- Ag₂Ca₃Zn in Cmmm, No. 65: LAK electronic density of states near the Fermi level (within about 0.2 eV) 0.755 states/eV per atom
- CaScNi2Al4 in Amm2, on the lattice of YScNi2Al4: HISS+SOC electronic density of states near the Fermi level (within about 0.2 eV) 0.375 states/eV per atom
- L12 TiIr3 in Pm-3m, +2% biaxial strain in the (001) plane: LDA electronic density of states near the Fermi level (within about 0.2 eV) 0.652 states/eV per atom, Fermi velocity averaged over the Fermi surface 5.100 10⁵ m/s, E(ε) − E(0) 16.18 meV/atom, mean in-plane normal stress in the tension-positive convention 9.379 GPa
- C₃Ge₂Mo in P3m1, No. 156, on the lattice of MoSi2C3: OFR2 electronic density of states near the Fermi level (within about 0.2 eV) 0.190 states/eV per atom
- B2 FeV, -3% biaxial strain in the (001) plane: r2SCAN+SOC (remark: doubtful) electronic density of states near the Fermi level (within about 0.2 eV) 0.909 states/eV per atom, max. atomic spin moment ms 2.173 μ_B, magnitude of the largest atomic orbital magnetic moment 0.037 μ_B [lab value: unstrained FeV (Pm-3m): ordered moment = 0.91 μB (for Fe, ordered alloy, average Fe moment)]
- Au₂CuMg₃ in Cmmm, No. 65, on the lattice of Mg3Ir2Cu: PBEsol electronic density of states near the Fermi level (within about 0.2 eV) 0.261 states/eV per atom
- COZr₂ in R3̄m, No. 166: r2SCAN electronic density of states near the Fermi level (within about 0.2 eV) 0.280 states/eV per atom, Fermi velocity averaged over the Fermi surface 6.672 10⁵ m/s, intraband plasma frequency ωp (isotropic average) 5.824 eV, ωp (basal plane) 6.689 eV, intraband plasma frequency ωp (E ∥ c) 3.504 eV, direction-averaged ρλ 12.39 10⁻¹⁶ Ω m²
- CuPt-ordered GaAs₀.₅Sb₀.₅: LDA electronic density of states near the Fermi level (within about 0.2 eV) 0.025 states/eV per atom
- Cu₂Ni₃W in P4/mmm, No. 123, on the lattice of WNi3Zn2: r2SCAN electronic density of states near the Fermi level (within about 0.2 eV) 0.797 states/eV per atom, intraband plasma frequency ωp (isotropic average) 4.787 eV, ωp (basal plane) 4.908 eV, intraband plasma frequency ωp (E ∥ c) 4.537 eV, direction-averaged ρλ 8.960 10⁻¹⁶ Ω m², ρλ perpendicular to the c-axis 8.683 10⁻¹⁶ Ω m²
- SrSnN in P4/nmm: r2SCAN electronic density of states near the Fermi level (within about 0.2 eV) 0.182 states/eV per atom, intraband plasma frequency ωp (isotropic average) 5.083 eV, ωp (basal plane) 6.136 eV, intraband plasma frequency ωp (E ∥ c) 1.486 eV, direction-averaged ρλ 22.23 10⁻¹⁶ Ω m², ρλ perpendicular to the c-axis 15.63 10⁻¹⁶ Ω m²
- Ir₃MgNb₂ in P4/mmm, No. 123: r2SCAN+D3(BJ)-ATM electronic density of states near the Fermi level (within about 0.2 eV) 0.749 states/eV per atom
- AuCo₄Ni in P4/mmm, No. 123: PBEsol electronic density of states near the Fermi level (within about 0.2 eV) 0.996 states/eV per atom, electron spin polarization in an energy window around EF -65.71 %, Hill-averaged shear modulus GH 91.10 GPa, isotropic Young's modulus in the Voigt–Reuss–Hill (VRH) scheme 239.6 GPa, elastic modulus C11 381.0 GPa, elastic modulus C12 108.5 GPa
- VSn3 in I4/mmm: r2SCAN+D3(BJ)-ATM electronic density of states near the Fermi level (within about 0.2 eV) 0.672 states/eV per atom, Fermi velocity averaged over the Fermi surface 4.742 10⁵ m/s, electron spin polarization in an energy window around EF 40.43 %
- AlCaSi in Cmcm, No. 63: HISS electronic density of states near the Fermi level (within about 0.2 eV) 0.302 states/eV per atom
- CuGaNi₂ in P4/mmm, No. 123, +6.75% shear strain between [110] and [001]: optB88-vdW electronic density of states near the Fermi level (within about 0.2 eV) 0.333 states/eV per atom, E(ε) − E(0) 17.06 meV/atom, shearing stress 6.863 GPa
- Bi3Sb2Te in P-3m1: TM electronic density of states near the Fermi level (within about 0.2 eV) 0.530 states/eV per atom
- Ag₂AlCa₂ in Immm, No. 71: r2SCAN electronic density of states near the Fermi level (within about 0.2 eV) 0.414 states/eV per atom
- AsAuC₂Hf₄ in P6̄m2, No. 187: LDA electronic density of states near the Fermi level (within about 0.2 eV) 0.443 states/eV per atom
- CuNi₄Y in F4̄3m, No. 216: r2SCAN electronic density of states near the Fermi level (within about 0.2 eV) 1.035 states/eV per atom
- BaCdPt₄ in F4̄3m, No. 216, -2% biaxial strain in the (001) plane: r2SCAN-L electronic density of states near the Fermi level (within about 0.2 eV) 0.725 states/eV per atom, E(ε) − E(0) 9.584 meV/atom, mean in-plane normal stress in the tension-positive convention -3.719 GPa
- Ge₂SbScSe₅ in P3m1, No. 156: rVV10 electronic density of states near the Fermi level (within about 0.2 eV) 0.206 states/eV per atom, Hill-averaged shear modulus GH 17.74 GPa, isotropic Young's modulus in the Voigt–Reuss–Hill (VRH) scheme 45.30 GPa, elastic modulus C11 71.76 GPa, elastic modulus C12 26.35 GPa, elastic modulus C13 21.85 GPa
- ω-Fe in P6/mmm: HSE03 electronic density of states near the Fermi level (within about 0.2 eV) 0.459 states/eV per atom, electron spin polarization in an energy window around EF -50.36 %, max. atomic spin moment ms 3.272 μ_B [lab value: Fe (γ (fcc), Fm-3m): ordered moment = 0.7 μB (for Fe, approximate, metastable γ-Fe at low temperature)]
- AuBaSi in Pmma, No. 51, on the lattice of SrAuSi: rSCAN (remark: doubtful) electronic density of states near the Fermi level (within about 0.2 eV) 0.315 states/eV per atom
- Nb4VRu in P4/mmm: r2SCAN electronic density of states near the Fermi level (within about 0.2 eV) 0.878 states/eV per atom, intraband plasma frequency ωp (isotropic average) 6.001 eV, ωp (basal plane) 6.531 eV, intraband plasma frequency ωp (E ∥ c) 4.769 eV, direction-averaged ρλ 7.733 10⁻¹⁶ Ω m², ρλ perpendicular to the c-axis 6.424 10⁻¹⁶ Ω m²
- C₂V₂Zr in Immm, No. 71, on the lattice of ZrTa2C2: LDA electronic density of states near the Fermi level (within about 0.2 eV) 0.486 states/eV per atom
- BiCdInMg in Pmmm, No. 47: mBEEF electronic density of states near the Fermi level (within about 0.2 eV) 0.391 states/eV per atom, Fermi velocity averaged over the Fermi surface 9.879 10⁵ m/s
- Sc₅Te in P4/mmm, No. 123: r2SCAN electronic density of states near the Fermi level (within about 0.2 eV) 1.217 states/eV per atom, intraband plasma frequency ωp (isotropic average) 2.376 eV, ωp (basal plane) 2.437 eV, intraband plasma frequency ωp (E ∥ c) 2.249 eV, direction-averaged ρλ 18.44 10⁻¹⁶ Ω m², ρλ perpendicular to the c-axis 16.37 10⁻¹⁶ Ω m²
- TaNi2Al in Fm-3m, +1% biaxial strain in the (001) plane: WC electronic density of states near the Fermi level (within about 0.2 eV) 0.589 states/eV per atom, Fermi velocity averaged over the Fermi surface 3.554 10⁵ m/s, E(ε) − E(0) 1.256 meV/atom, mean in-plane normal stress in the tension-positive convention 1.507 GPa
- Mg₂Pd₂Sc in P3̄m1, No. 164, on the lattice of ScPd2In2: PBEsol electronic density of states near the Fermi level (within about 0.2 eV) 0.567 states/eV per atom, intraband plasma frequency ωp (isotropic average) 4.995 eV, ωp (basal plane) 4.948 eV, intraband plasma frequency ωp (E ∥ c) 5.085 eV, direction-averaged ρλ 11.96 10⁻¹⁶ Ω m², ρλ perpendicular to the c-axis 12.80 10⁻¹⁶ Ω m²
- sudovikovite (PtSe₂), +1.5% shear strain between [11-20] and [0001]: LDA (VWN)+SOC electronic density of states near the Fermi level (within about 0.2 eV) 0.245 states/eV per atom, Fermi velocity averaged over the Fermi surface 3.666 10⁵ m/s
- Cr3Si-type Nb₃Rh: AM05 electronic density of states near the Fermi level (within about 0.2 eV) 0.770 states/eV per atom
- hcp Hf, -1% biaxial strain in the (10-10) plane: optB88-vdW electronic density of states near the Fermi level (within about 0.2 eV) 0.810 states/eV per atom, Fermi velocity averaged over the Fermi surface 3.923 10⁵ m/s, E(ε) − E(0) 3.337 meV/atom, mean in-plane normal stress in the tension-positive convention -2.285 GPa